First-principles data

Formula & Space group & Theory & Result \\
\hline
ErMoC2 & #62 & DFT-r2SCAN & volume 12.7 Å³/atom \\
LiYSb2 & #129 & DFT-r2SCAN & density 5.72 g/cm³; energy above competing phases 24 meV/atom; states at Fermi level 0.19 per eV per atom \\
Pb2OSe & #59 & DFT-HSE06 & calculated band gap 1.50 eV \\
Rh2CdH2 & I4/mmm & DFT-r2SCAN & magnetic moment 0.00 μB/atom \\